Computed values

1. Sn (100) contact to ML Sb$_2$Te$_3$: r2SCAN+rVV10 ideal work of separation (unrelaxed) 0.440 J/m2, out-of-plane spacing between the 2D layer and the electrode 3.178 Å, contact work function 4.212 eV, shift of the vacuum level caused by the 2D overlayer 0.155 eV
2. monolayer ZrS3 on Td-WTe2: r2SCAN+rVV10 ideal work of separation (unrelaxed) 0.275 J/m2, out-of-plane spacing between the 2D layer and the electrode 3.371 Å, contact work function 4.592 eV, shift of the vacuum level caused by the 2D overlayer 0.249 eV